Computed values

monocation [Cu(C₃H₁₀N₂)(H₂O)]⁺ in water solution, trigonal planar, singlet, ligand bound by 2 amine N; ligand, in any protonation state: 1,3-diaminopropane | B3LYP-D4/C-PCM with 12 explicit outer waters | mean length of the Cu–N bonds to the ligand's amine donors 2.054 Å | average Cu–O distance to the coordinated water molecules 2.005 Å | n_HB donated to outer-shell waters 3 | number of hydrogen bonds accepted from outer-sphere water molecules 1
aqueous [Cu(N2H4)(H2O)5]²⁺, octahedral, doublet, ligand bound by 1 amine N; ligand, in any protonation state: hydrazine | B3LYP-D4/C-PCM with 12 explicit outer waters | mean length of the Cu–N bonds to the ligand's amine donors 2.029 Å | average Cu–O distance to the coordinated water molecules 2.203 Å | n_HB donated to outer-shell waters 9 | number of hydrogen bonds accepted from outer-sphere water molecules 4
aqueous [Cu(CH5N)(H2O)5]²⁺, octahedral, doublet, ligand bound by 1 amine N; ligand, in any protonation state: methylamine | B3LYP-D4/C-PCM with 12 explicit outer waters | mean length of the Cu–N bonds to the ligand's amine donors 2.009 Å | average Cu–O distance to the coordinated water molecules 2.219 Å | n_HB donated to outer-shell waters 10 | number of hydrogen bonds accepted from outer-sphere water molecules 4
[Cu(C₃H₅NO₂S)(H₂O)₃](aq), square pyramidal, doublet, ligand bound by 1 amine N and 1 thiol S; ligand, in any protonation state: L-cysteinate | B3LYP-D4/C-PCM with 12 explicit outer waters | mean length of the Cu–N bonds to the ligand's amine donors 2.016 Å | mean bond length from Cu to the ligand's thiol S 2.321 Å | average Cu–O distance to the coordinated water molecules 2.168 Å | n_HB donated to outer-shell waters 6 | number of hydrogen bonds accepted from outer-sphere water molecules 7